First-principles data

[LDA] InGaO3 [R3c], +1.6% biaxial strain in the (11-20) plane: total energy per atom referenced to zero strain = 4.921 meV/atom, mean in-plane stress σ∥ (positive = tensile) = 4.408 GPa
[LAK] Al₆Se₅S, isolated sheet, +1% in-plane biaxial strain: theoretical smallest direct gap = 2.711 eV